Calculated properties

formula, symmetry, method, result
Cs4GeS4, "P42/nmc, No. 137", r2SCAN+rVV10, average volume per atom 35.8 A^3/atom
ordered Hf0.5Ti2.5In, "I4/mmm, No. 139", DFT (r2SCAN), net magnetization 0.00 μB/atom
In2Ni9Tb, "P4/mbm, No. 127", DFT (r2SCAN), mean Tb Bader volume 16.0 Å3; mean Ni Bader volume 12.5 Å3; mean In Bader volume 16.1 Å3
CCrGeV, "P-3m1, No. 164", DFT (r2SCAN), shear modulus 102 GPa; tensile modulus 255 GPa; Poisson's ratio σ 0.25; ρ 6.55 g cm⁻³; K 171 GPa; Ranganathan–Ostoja-Starzewski anisotropy index 0.03
CaMgAg2Al2, P-3m1, DFT (r2SCAN), real dielectric function ε1(633 nm) -8.2; imaginary permittivity ε″ at 633 nm 15
AgC2Rb, "P4/mmm, No. 123", hybrid DFT (HSE06), calculated band gap Eg 3.61 eV
HfIn6Mg5, "Immm, No. 71", DFT (r2SCAN), intensity reflection coefficient at 450 nm 69 %; intensity reflection coefficient at 550 nm 69 %; intensity reflection coefficient at 633 nm 70 %; intensity reflection coefficient at 650 nm 70 %
Cs3NpSc3Se8, "R-3m, No. 166", r2SCAN+rVV10, mean Cs Bader volume 36.5 Å3; mean Sc Bader volume 11.0 Å3; mean Np Bader volume 20.1 Å3; mean Se Bader volume 35.9 Å3
Ca2LaO6Rh, "P21/c, No. 14", DFT (r2SCAN), n(La 5d) per atom summed over filled states 1.3; La 5d-band center vs. EF (occupied states) -3.19 eV; n(La 4f) per atom summed over filled states 0.3; La 4f-band center vs. EF (occupied states) -2.10 eV; n(Rh 4d) per atom summed over filled states 6.6; Rh 4d-band center vs. EF (occupied states) -4.25 eV
BaIO4Tc, "C2/m, No. 12", r2SCAN+rVV10, ΔEf -1.97 eV atom⁻¹
LaAuAsO, P4/nmm, DFT (r2SCAN), width of the photon-energy range with hyperbolic dispersion 0.41 eV; average imaginary part of the interband relative permittivity (800–2500 nm) 9.8
Co2La3O9, "Cc, No. 9", r2SCAN+U shifted to the HSE06 gap, refractive index along the b axis at 589 nm 3.07; refractive index at 589 nm nearly normal to the bc plane 3.22; principal index of refraction at λ = 589 nm with vibration direction 6° from c 3.55